PBE+D3(BJ) gives CdI2-type magnesium iodide a ΔEf of -1.4 eV/atom. As measured, it has a formation enthalpy of -86 kcal/mol (298 K). PBE predicts that MoSi6TaV (P2, no. 3) (ε_biax = -1.2% in the (001) plane) has a volume per atom of 14 Å³/atom. PBEsol gives C6HfNbTa4 (P3m1, no. 156) (uniaxial [11-20] strain of +1.2%) an average lateral strain of -0.288 %. mBJ gives Mg3N8W2Zn3 (Pm, no. 6) (remark: doubtful) a mh* (harmonic average over directions) of 1.528 m0. GLLB-SC predicts that CsKMgSe2 (P-4m2, no. 115) (at a pressure of 1.5 GPa) has an average electron effective mass of 0.43 m0. PBE0@PBE gives AsIn3P2 (P3m1, no. 156) (17% unlike-species pairs, P3m1 ordering) a calculated Eg^dir of 1.674 eV. PBEsol gives CoGe4Ni (R-3m, no. 166) a mean density of states in a window of roughly ±0.2 eV centred on EF of 0.340 states/eV per atom. r2SCAN gives RbAgI2 (P-3m1) a volume per atom of 38 Å³/atom. LDA predicts that Hf2N6Nb3Ti (P3m1, no. 156) (uniaxial [11-20] strain of +3%) has a unit-cell edge length a of 3.095 Å, a lattice parameter c of 14.95 Å, a density of 10.09 g cm⁻³, an average nearest-neighbor distance of 2.164 Å, a shortest Nb nearest-neighbour distance of 2.176 Å and a largest Nb–ligand distance in the first coordination shell of 2.232 Å. PBE+U gives Eu2OsRe3 (P63/mmc, no. 194) a ΔEf of 0.3 eV/atom. PBEsol predicts that TiO2 (titania) (Pnma, no. 62) has an energy relative to the rutile phase of 34.77 meV atom⁻¹. LDA gives Au5Sr (P6/mmm, no. 191) (uniaxial [0001] strain of -0.75%) a mean density of states in a window of roughly ±0.2 eV centred on EF of 0.330 states/eV per atom, an E_strained − E_unstrained of 0.890 meV atom⁻¹ and a uniaxial stress (tension positive) of -1.178 GPa. PET-MAD-S 1.6 (machine-learned potential) gives Hg3SnSe2Te2 (Pmmm) a ΔEf of -0.2 eV/atom. MS2 predicts that AgCl2Cu (P-4m2, no. 115) has a mh* (harmonic average over directions) of 0.856 m0. mBJ predicts that monoclinic zirconium oxide has a calculated E_gap of 4.8 eV. Experimentally, it has a band gap of 5.83 eV (monoclinic, direct). PBE predicts that AsIn2P (I-42d, no. 122) (uniaxial [001] strain of +0.5%) has an E_strained − E_unstrained of 0.083 meV atom⁻¹ and a uniaxial stress (tension positive) of 0.243 GPa.